formula; case; method; remark; (0/-1) charge transition level above the a-Al2O3 VBM [eV]
an O vacancy with added F near the interface of amorphous Al2O3 on amorphous SiO2; 2.6 Å into the amorphous Al2O3 from interface 1; HISS; "one site in one model; a metastable level in HSE06; includes a wider rearrangement of the stack; the same calculation in HSE06 missed its lab check"; 5.07